perovskite polymorph of LaScO3, (001)-oriented film under -1% biaxial strain, space group P21/m, pseudocubic setting with a ≤ b; PBEsol on r2SCAN+rVV10 geometries (remark: not checked against measurements); mean Born effective charge of O along a -2.80 e; mean Born effective charge of O along b -2.68 e; mean Born effective charge of O along c -2.78 e
the reaction RuCl2(CO)3* + O* → RuCl2(CO)2* + CO2* on Ru(0001); RPBE//rev-vdW-DF2 (remark: this method puts whole depositions too far uphill); reaction energy (each species adsorbed separately) 0.84 eV
gaseous SiClBr, name: bromochlorosilylene; binary-encounter-Bethe (BEB) theory on Hartree-Fock orbitals with an ωB97M-V threshold (remark: not checked against measurements); peak total electron-impact ionization cross section 10.3 Å²; electron energy at the peak of the ionization cross section 62 eV
CH3CH(CH2)CH3-covered Al/Ir-terminated IrAl(110), slab area 1.02 × 10⁻¹⁴ cm² per cell; r2SCAN+rVV10//rev-vdW-DF2 (remark: not checked against measurements; the surface itself rearranges; a forced packing, past saturation); mean formation energy per adsorbate (6.8 per nm², against CH4(g) and H2(g)) 3.75 eV